DFT results

Within LAK, ZrTi3Pd2 (Amm2) (remark: doubtful: it includes the strain energy of another functional's geometry) is found to have an alloy formation enthalpy from the I4/mmm parent compounds Zr₂Pd and Ti₂Pd of 30.41 meV atom⁻¹.